Calculated properties

r2SCAN+rVV10 predicts that Y$_{4}$GeSbSe$_{2}$ (P2/m) has an imaginary dielectric function ε$_{2}$ (interband only) at 0.5 eV of 2.5, an imaginary dielectric function ε$_{2}$ (interband only) at 0.75 eV of 0.52, an imaginary dielectric function ε$_{2}$ (interband only) at 1 eV of 1.2, an imaginary dielectric function ε$_{2}$ (interband only) at 1.25 eV of 4.6, an imaginary dielectric function ε$_{2}$ (interband only) at 1.5 eV of 7.1 and an imaginary dielectric function ε$_{2}$ (interband only) at 2 eV of 9.2.
r²SCAN predicts that Sc$_{3}$Mg$_{2}$Pd$_{4}$ (P$\bar{3}$m1) has an imaginary dielectric function ε$_{2}$ (interband only) at 3 eV of 9.0 and an imaginary dielectric function ε$_{2}$ (interband only) at 5 eV of 7.3.
r²SCAN gives Ba2Pd2Zn3 (C2/m) an imaginary dielectric function ε$_{2}$ (interband only) at 3 eV of 8.3 and an imaginary dielectric function ε$_{2}$ (interband only) at 5 eV of 4.1.
r²SCAN predicts that Y4PdS3 (Cmmm) has an imaginary dielectric function ε$_{2}$ (interband only) at 3 eV of 4.8 and an imaginary dielectric function ε$_{2}$ (interband only) at 5 eV of 5.2.